Computed values

Compound & Symmetry & Case & Theory & Remark & Result \\
\hline
β-Si3N4(0001) covered with NH2 (6.0 nm⁻²) and NH (6.0 nm⁻²) & - & band of the antisymmetric N-H stretch of NH2 bonded to Si (one mode per cell) at the reacting site before the step N-H* + N-Hf(NH2)3* → (N)2Hf(NH2)2* + NH3 (earlier: HfCl4 binds at N-H and loses Cl as HCl, then NH3 replaces the grafted group's Cl with NH2, releasing HCl (three times)), cell area 1.5 nm² & rev-vdW-DF2 & not checked against measurements & infrared intensity per cell for polarization perpendicular to the surface 0.4 km/mol \\
gas-phase protolysis Ti(N(CH3)2)2Cl2 + HCOOH → Ti(N(CH3)2)2(HCOO)Cl + HCl & - & - & ωB97M-V//ωB97X-D3(BJ) & this method missed its lab check on transition metals' reaction enthalpies & enthalpy change of the reaction at 298 K 10.8 kJ mol⁻¹; reaction Gibbs free energy (T = 100 °C, p = 1 bar) 25.1 kJ mol⁻¹; reaction Gibbs free energy (T = 200 °C, p = 1 bar) 28.6 kJ mol⁻¹; reaction Gibbs free energy (T = 300 °C, p = 1 bar) 31.9 kJ mol⁻¹; reaction Gibbs free energy (T = 400 °C, p = 1 bar) 35.0 kJ mol⁻¹ \\
amorphous-phase Ga2O3 & - & O atom (bonded to 3 Ga; 3.75 Å from the defect) at an O vacancy (charge 0; the missing O was bonded to 3 Ga; nearest metals Ga at 1.4 Å, Ga at 1.5 Å, Ga at 2.3 Å, Ga at 3.3 Å and Ga at 3.3 Å) & LAK on r²SCAN geometries & such values missed their lab check; a learned potential made the glass & ¹⁷O QCC (C_Q) 4.02 MHz \\
a-InGaZnO4 (6.9 OH/nm²) & - & band of the In-O stretch of OH bonded to Ga and In (mixed with the Ga-O stretch of OH bonded to Ga and In; one mode per cell) at the reacting site after the step O-H* + AlMe3 → O-AlMe2* + CH4, cell area 1.2 nm² & r²SCAN+rVV10 & one small patch, and a learned potential made the glass; the product may have lower forms; less sure, as it couples to atoms that were held & contrib. of named motion to band 55 % \\
Ni2Al3 & P-3m1 & vacancy-assisted tungsten migration, substitutional on the Ni site, paired with V_Ni & optB86b-vdW on r²SCAN geometries & not checked against measurements & binding energy of the solute–vacancy pair (positive values mean binding) 0.76 eV \\
MoSi2 & I4/mmm & suspended (110)-oriented film, 2.94 nm in thickness,, slab of 13 atomic layers, ordered H adlayer (5.6 atoms/nm²) on the top surface & PBEsol on rescaled r²SCAN geometries & this method missed its lab check on elements' work functions & WF (avg. of top and bottom faces) 4.86 eV \\
Si4O5N2/Si(001) & - & Si dangling bond (backed by three Si, a centre of the Pb family) with added SH near the interface, 0.9 Å from interface 1 on the Si side & DFT-r2SCAN & one site in one model; the site was built around H, so may be tight; a lower structure may be missing; not checked against measurements & Eb (positive if bound) relative to an isolated SH radical at fixed charge 0 1.22 eV; SH removal energy to a free SH radical with EF at the silicon valence-band maximum 1.22 eV; passivation energy relative to a free SH radical (positive for binding), mid-gap Fermi level in Si 1.22 eV; energy to remove the bound SH as a free radical, with EF at the CBM of Si 1.22 eV \\
Si-N bond breaking by H2O (NH3-assisted, aqueous, Si3N4 cluster model Si(NHSiH3)F2-NHSiH3) & - & 3 extra explicit H2O, [etchant] = 1 M, associative pathway & ωB97M-V/SMD//B3LYP-D4 & this method missed its lab check; ωB97M-V's Si-N barriers are far below those from measured etch rates & gas-phase electronic contribution to the activation free energy at 25 °C -57.8 kJ mol⁻¹; continuum solvation contribution to ΔG‡ at 25 °C 32.9 kJ mol⁻¹; ZPE correction to the activation free energy at 25 °C 7.3 kJ mol⁻¹; ΔH_therm contribution to ΔG‡(25 °C) 0.4 kJ mol⁻¹; ΔG‡ − ΔH‡ at 25 °C (entropic term, −TΔS‡) 54.5 kJ mol⁻¹ \\